We ran DFT (r2SCAN) on the (010) surface of orthorhombic strontium tetraborate (SrB₄O₇) (Pmn2₁) (terminated by 2 O, with 2 B and SrO beneath, from the bulk band edges) and found that its electron affinity is -1.02 eV.
When C on the Mg site (CMg) in magnesia (MgO) is calculated with hybrid DFT (HSE06), the zero phonon line (electron capture at charge +2) is 3.47 eV, the relaxation energy (electron capture at charge +2) is 2.16 eV, the emission peak if radiative (electron capture at charge +2) is 1.31 eV and the emission width at 300 K (electron capture at charge +2) is 1.07 eV.
We ran DFT (r2SCAN) on a neutral Ti vacancy (VTi) in hexagonal titanium arsenide (TiAs) (P6₃/mmc) (titanium chemical potential at its upper limit) and found that its unrelaxed formation energy is 2.50 eV and its change of net moment is 0.0 μB.
When a Sr vacancy (VSr) in orthorhombic Al₂CaF₂O₈Sr₅ (Fmm2) (on the 8d position, fractional coordinates 0.17, 0, 0.34) is calculated with r2SCAN with HSE06 band edges (remark: further charges may be stable), the emission width at 300 K (electron capture at charge -1) is 0.75 eV.